hexagonal TaSi$_2$ (space group P6$_2$22), suspended 1.07 nm diameter [2$\bar{1}$$\bar{1}$0]-oriented nanowire, 30-atom Ta$_{10}$Si$_{20}$ repeat unit, axial transport at 300 K; RPBE on rescaled r²SCAN geometries (remark: not checked against measurements; partly reconstructed from the ideal cut; functionals differ widely on its moments); G$_{ball}$ 2.70 G₀; ballistic Landauer conductance per cross-sectional area G/A 0.226 ×10¹⁵ S/m²; area-normalized ballistic conductance relative to bulk 0.612; conductivity normalised by its bulk value at the same constant τ 0.264; G↑/(G↑ + G↓) in the ballistic limit (↑ = majority spin) 53 %
cubic AuAl$_2$ (space group Fm$\bar{3}$m), suspended 1.16 nm diameter [110]-oriented nanowire, 25-atom Al$_{16}$Au$_9$ repeat unit, axial transport at 300 K; PBEsol + non-self-consistent spin-orbit coupling on rescaled r²SCAN geometries (remark: not checked against measurements); ballistic conductance G$_b$ with E$_F$ shifted by -0.2 eV 6.05 G₀; ballistic conductance G$_b$ with E$_F$ shifted by -0.1 eV 5.54 G₀; ballistic conductance G$_b$ with E$_F$ shifted by +0.1 eV 7.87 G₀; ballistic conductance G$_b$ with E$_F$ shifted by +0.2 eV 6.68 G₀